{"formula": "Ba3Ir2Ga3", "sg": "Cmcm, #63", "xc": "r2SCAN", "B0 [GPa]": 42}
{"formula": "Hf3Os2Au2", "sg": "I4/mmm, #139", "xc": "r2SCAN", "G [GPa]": 83, "Young's modulus of elasticity [GPa]": 220}
{"formula": "Au", "sg": "P63/mmc, #194", "xc": "r2SCAN+rVV10, Reuss's bound at 300 K", "Reuss bulk modulus KR at 300 K (r2SCAN) [GPa]": 89.3, "measured": "Au (phase not stated): bulk modulus 167 GPa (300 K, isothermal, equation-of-state fit)"}
{"formula": "Rb2MgHfO2F4", "sg": "P4/mmm", "xc": "r2SCAN", "r2SCAN high-frequency relative permittivity": 2.83}